Calculated properties

According to HISS + transition-state theory with r²SCAN prefactors, an O vacancy in amorphous InGaZnO4 of low density (4.75 g/cm³) (mean over samples) (remark: a learned potential made the glass; not checked against measurements) has a log10 of the defect's diffusivity in cm²/s (charge +2, at 100 °C) of -25.0, a log10 of the defect's diffusivity in cm²/s (charge +2, at 200 °C) of -20.0, a log10 of the defect's diffusivity in cm²/s (charge +2, at 300 °C) of -16.8 and a log10 of the defect's diffusivity in cm²/s (charge +2, at 400 °C) of -14.5.